Calculated properties

Sr<sub>6</sub>AsP<sub>2</sub>At<sub>3</sub> (C2/m)
functional: DFT (PBEsol)
remark: doubtful
electron band mass: 0.42 mₑ

FrZnI3 (Cmc21)
functional: r2SCAN meta-GGA
formation energy per atom: -1.3 eV atom⁻¹

In<sub>7</sub>GaTe<sub>3</sub>Se<sub>5</sub> (P3m1), substitutional P impurity at the Se site (P<sub>Se</sub>) (site 2 of 5), 1 in 15
functional: r²SCAN+D3(BJ)
remark: doubtful: the moment doesn't fit the electron count, so bands are partly filled on this k-mesh
calculated energy gap between occupied and unoccupied states: 0.000 eV

alpha-RhBi<sub>2</sub> (010), 10.2 Å film
functional: DFT (PBEsol)
electron work function: 4.3 eV

Li2O (Fm-3m), Cd substituting for Li, 3.85% Cd
functional: PBEsol+D3(BJ)
total spin moment m<sub>s</sub> of the cell: 0.981 μB
max. atomic spin moment m<sub>s</sub>: 0.128 μB

K<sub>2</sub>InBiCl<sub>6</sub> (R3), substitutional Ba impurity at the K site (Ba<sub>K</sub>) (site 2 of 2), 1 in 8
functional: DD-r²SCANH
calculated widest DOS gap near the Fermi level E<sub>F</sub>: 1.920 eV
total spin moment m<sub>s</sub> of the cell: 1 μB
max. atomic spin moment m<sub>s</sub>: 0.422 μB

K2PbZrSe4 (P2/m), P substituting for Se (6-fold site), 1 in 16
functional: HSE06 hybrid DFT
remark: doubtful: it includes the strain energy of another functional's geometry
substitution energy: 2.1 eV

CaPdBi (F-43m)
functional: r2SCAN meta-GGA
density of electronic states g(E) within roughly 0.2 eV on either side of the Fermi level: 0.688 states/eV per atom
⟨v<sub>F</sub>⟩: 4.935 10⁵ m/s

VAgAl<sub>2</sub> (110) (P4/mmm), 5.8 Å film
functional: DFT (PBEsol)
density of electronic states g(E) within roughly 0.2 eV on either side of the Fermi level: 0.607 states/eV per atom
spin polarisation near the Fermi level: -47.86 %
max. atomic spin moment m<sub>s</sub>: 0.961 μB

alpha-pentatantalum trisilicide (I4/mcm), substitutional Fe impurity at the Ta site (Fe<sub>Ta</sub>) (site 3 of 3), 5% Fe
functional: PBEsol+DMFT
highest long-lived on-site d-electron moment in the paramagnetic (PM) phase: 1.891 μB
largest instantaneous d-shell magnetic moment: 2.369 μB

NbNiAl<sub>2</sub> (110) (P4/mmm), 4.0 Å film
functional: r2SCAN meta-GGA
electron work function: 4.4 eV

CaLa<sub>2</sub>Zn (Immm)
functional: DFT (PBEsol)
formation energy per atom: -0.1 eV atom⁻¹

TaWMo<sub>2</sub> (110) (P4/mmm), 4.5 Å film
functional: r²SCAN+SOC
electron work function: 4.5 eV

V5WRu4 (P4/mmm), (110) surface, 8.5 Å film
functional: HSE06 hybrid DFT
calculated VBM–CBM gap: 0.0 eV

BaPtBi (P-6m2), neutral H at an interstitial site (H<sub>i</sub>), 24-atom cell, from the pure elements
functional: PET-MAD-S 1.6 (machine-learned potential)
formation energy E<sub>f</sub>: -0.1 eV

Pt<sub>4</sub>Ni<sub>3</sub>PdAu<sub>4</sub>Ga<sub>4</sub> (I4mm)
functional: HSE06 hybrid DFT
atomic volume: 15 A^3/atom

InAlPSb (P3m1), (11-20) surface, 4.2 Å film
functional: HISS
EA: 3.5 eV

Pb<sub>4</sub>CdTe<sub>5</sub> (C2/m), substitutional Bi impurity at the Pb site (Bi<sub>Pb</sub>) (site 2 of 2), 1 in 12
functional: DFT (PBEsol)
remark: doubtful: the k-mesh, or the interpolation on it, may be too coarse
lattice parameter a: 7.684 Å
lattice constant b: 4.516 Å
c: 18.67 Å

Mn4Fe3NiGe4 (Imm2)
functional: HSE06 hybrid DFT
remark: doubtful: it includes the strain energy of another functional's geometry
formation energy per atom: 0.1 eV atom⁻¹

Cd<sub>5</sub>S<sub>2</sub>Se<sub>3</sub> (Imm2)
functional: DFT-LDA
calculated minimum direct band gap: 0.406 eV

La<sub>2</sub>Rh<sub>4</sub>ZnGe<sub>3</sub> (C222), substitutional Si impurity at the Ge site (Si<sub>Ge</sub>) (4-fold site), 1 in 9
functional: SevenNet-l3i5 (machine-learned potential)
substitution energy: -0.3 eV

TaWSe2Te2 (P3m1), As substituting for Se (site 2 of 4), 1 in 12
functional: TM
remark: doubtful: it includes the strain energy of another functional's geometry
substitution energy: 1.7 eV

Ge<sub>2</sub>BiGaTe<sub>5</sub> (R3m), neutral Ge on the Bi site (Ge<sub>Bi</sub>), 36-atom cell, from the pure elements
functional: rVV10
formation energy E<sub>f</sub>: 0.3 eV

Mg<sub>4</sub>LaIr<sub>2</sub> (P4<sub>2</sub>/mnm)
functional: vdW-DF
density of electronic states g(E) within roughly 0.4 eV on either side of the Fermi level: 0.406 states/eV per atom

Au<sub>2</sub>GaSn<sub>2</sub> (010) (Cmc2<sub>1</sub>), 13.0 Å film
functional: vdW-DF-cx
density of electronic states g(E) within roughly 0.2 eV on either side of the Fermi level: 0.326 states/eV per atom

PdNi<sub>3</sub> (11-20) (R-3m), 5.1 Å film
functional: PET-OMat-S (machine-learned potential)
E<sub>surf</sub>: 2.0 J/m^2

Ni5Cu (P4/mmm), (101) surface, 7.2 Å film
functional: DFT (PBEsol)
average nearest-neighbor distance: 2.375 Å
geometric slab thickness excluding atomic radii: 6.130 Å
min. internuclear distance: 2.323 Å

Ga<sub>2</sub>AlSb<sub>3</sub> (Pmm2), neutral Ga on the Sb site (Ga<sub>Sb</sub>) (site 1 of 4), 24-atom cell, from the pure elements
functional: HSE06 hybrid DFT
remark: doubtful: it includes the strain energy of another functional's geometry
formation energy E<sub>f</sub>: 2.1 eV

HfSnSe<sub>4</sub> (P2<sub>1</sub>/m), 2D slab, 2 layers
functional: MACE-MPA-0+D3(BJ) (machine-learned potential)
cleaving energy: 0.4 J/m^2

triclinic Ge6SSeTe4 (P1), neutral vacant tellurium site (site 1 of 4), 24-atom cell, μ_i = μ_i(pure element)
functional: PET-OMAD-S (machine-learned potential)
formation energy E<sub>f</sub>: 2.0 eV

Rb<sub>2</sub>TaCl<sub>6</sub> (Fm-3m)
functional: DFT (PBEsol)
lowest optical phonon frequency at Γ (imaginary shown as negative): 41.95 cm^-1

Zr<sub>2</sub>GaN (R3m)
functional: r2SCAN meta-GGA
lattice parameter a: 3.251 Å
c: 21.17 Å